[PET-MAD-S 1.6 (machine-learned potential)] TaMoSi2 [R-3m]: polycrystalline shear modulus in the Voigt-Reuss-Hill approximation = 62.14 GPa, aggregate Young's modulus Y (VRH) = 165.1 GPa, elastic tensor component C11 = 235.8 GPa, elastic tensor component C12 = 106.8 GPa, elastic tensor component C13 = 136.6 GPa, elastic tensor component C33 = 211.7 GPa
[DFT-LDA] VCrPt6 [P-6m2]: calculated bandgap = 0.0 eV
[r²SCAN] TaCr2MnO8 [Cm]: avg. NN distance at the Ta site (6 neighbors) = 1.979 Å
[r²SCAN] Fe3Ga [Pm-3n]: DOS within ~0.2 eV of EF = 0.506 states/eV per atom, spin polarisation in the vicinity of the Fermi level = -22.31 %, largest atomic spin magnetic moment = 2.639 μB; vs measured: Fe3Ga (Fm-3m): ordered moment 2.18 μB (for Fe, 298 K, site D)